Computed values

At the DFT-r2SCAN level, substitutional C complexed with substitutional S in c-elemental silicon (charge 0, C3v symmetry, local vibrational mode: the only one, 2-fold degenerate) shows a mode frequency (harmonic) of 789 1/cm, a vibrational wavenumber in the harmonic approximation using a cell with 64 sites and a single k point of 796 1/cm and a harmonic wavenumber ν̃ with the defect's carbon-12 atom replaced by carbon-13 of 764 1/cm.

According to r2SCAN+rVV10, the band of the O-H stretch of OH bonded to Si (3 modes per cell) at the reacting site before the step O-H* + MoOCl4 → O-MoOCl3* + HCl on α-cristobalite SiO2(101) surface with 4.9 single silanol groups per nm² (1.6 nm² cell) (remark: such values missed their lab check in r2SCAN+rVV10) has an intensity-weighted centroid of the harmonic frequencies of 3773 1/cm, a 0→1 transition wavenumber (Morse oscillator estimate) of 3582 1/cm and a harmonic wavenumber with deuterium substituted for hydrogen of 2748 1/cm.

According to rev-vdW-DF2, the band of the umbrella of CH3 bonded to Si (one mode per cell) at the reacting site after the step N-H* + SiMe2(NMe2)2 → N-SiMe(NMe2)2* + CH4 on β-Si3N4(0001) with 6.0 NH2 and 6.0 NH per nm² (1.5 nm² cell) (remark: such values missed their lab check in r2SCAN+rVV10; the product may have lower forms) has a harmonic normal-mode frequency of 1237 1/cm.

At the DFT-PBEsol level, the band of the O-H stretch of hydrogen-bonded OH bonded to two Hf (one mode per cell) at the reacting site after the step OH* + EtSH → SEt* + H2O on hydroxylated monoclinic HfO2(-111), with 2.3 terminal OH and 2.3 bridging OH per nm² (1.3 nm² cell) (remark: such values missed their lab check in r2SCAN+rVV10; the product may have lower forms) shows a harmonic normal-mode frequency of 2829 1/cm.